Computed values

[vdW-DF2] tetragonal AuAlSe2 in P4_2/m: bulk modulus = 11 GPa
[MACE-MPA-0 (machine-learned potential)] tetragonal Ti3Pd2Zn in P4mm (remark: doubtful: it relaxed to a cell whose proportions differ from the given one's by over 8%): lowest optical phonon frequency at Γ (imaginary shown as negative) = 83.77 1/cm
[v2-sregTM] tetragonal AgCuIn2Te4 in I-42m: calculated lowest direct band-gap energy E_dir = 0.148 eV
[DFT (PBEsol)] monoclinic SrTeF6 in C2/m: Debye temperature from elastic constants = 245.4 K
[LAK] tetragonal Cs4SSe in P4/mmm: mean atomic volume = 48.4 Å3/atom
[DFT (r2SCAN)] CdZn3SeTe3 in R3m: mean atomic volume = 28.6 Å3/atom
[MACE-MPA-0 (machine-learned potential)] orthorhombic NiSbO2 in C222_1 (remark: doubtful: it relaxed to a cell whose proportions differ from the given one's by over 8%): lowest optical phonon frequency at Γ (imaginary shown as negative) = -94.62 1/cm
[DFT-LDA] tetragonal Hg3ZnTe4 in I-42m: calculated band-gap energy = 0.00 eV
[DFT (r2SCAN)] rhombohedral ZrTaC2 in R-3m: ab-plane electron-phonon resistivity at 300 K = 18.52 μΩ-cm, phonon resistivity ρph parallel to c at T = 300 K = 16.22 μΩ-cm, EPC constant λ = 0.590, electronic mean free path at T = 300 K = 6.149 nm
[r2SCAN+rVV10] rhombohedral Cd3Zn4Se7 in R3m: mean atomic volume = 24.9 Å3/atom
[DFT (r2SCAN)] rhombohedral ZnGePAs in R3m, at 1 GPa: electronic DOS in a window of about ±0.2 eV centered on the Fermi energy = 0.042 states/eV per atom
[HISS] rhombohedral Cu4Ni2Sn3Sb3 in R32, +3% (11-20) biaxial strain: electronic DOS in a window of about ±0.4 eV centered on the Fermi energy = 0.313 states/eV per atom, average in-plane stress (σxx + σyy)/2 (tensile > 0) = 3.422 GPa